indium chromium oxide (InCrO<sub>3</sub>) [R3c, rhombohedral], (11-20) biaxial strain, ε = +2% by DFT-r2SCAN -> net moment 0.60 μB/atom
yttrium scandium titanium oxide (YScTi<sub>2</sub>O<sub>6</sub>) [P-3m1, trigonal] by DFT-PBEsol -> net moment 0.11 μB/atom
cobalt zirconium tantalum oxide (CoZrTa<sub>2</sub>O<sub>8</sub>) [P2, monoclinic] by DFT-r2SCAN -> net moment 0.25 μB/atom
titanium aluminide [P-6m2, hexagonal] by DFT-PBEsol (remark: doubtful) -> net moment 0.00 μB/atom
rock-salt neodymium monosulfide, +2.4% strain applied along the [001] axis by DFT-HSE06 -> net moment 1.55 μB/atom
TiFe3O6 [R3] by DFT-PBE -> net moment 0.40 μB/atom
CrTiN2 [P4/mmm], +2.4% uniaxial strain along [001] by DFT-PBEsol -> net moment 0.60 μB/atom
manganese(II) pyrophosphate [P2<sub>1</sub>/c, monoclinic], (001) biaxial strain, ε = +1.6% by DFT-PBEsol (remark: not the ground state) -> net moment 0.91 μB/atom
ordered ReSSe<sub>0.5</sub>Te<sub>0.5</sub> [P3m1, trigonal] by PBE+D3(BJ) -> net moment 0.08 μB/atom
lanthanum vanadium oxide (LaV<sub>3</sub>O<sub>9</sub>) [P2<sub>1</sub>/m, monoclinic] by DFT-r2SCAN -> net moment 0.00 μB/atom
tin nickel bromide (SnNiBr<sub>4</sub>), nanosheet, lattice parameters set to CoNiBr<sub>4</sub> values by DFT-PBE -> net moment 0.31 μB/atom
manganese gallium nitride [Pm-3m, cubic] by DFT-PBE -> net moment 0.58 μB/atom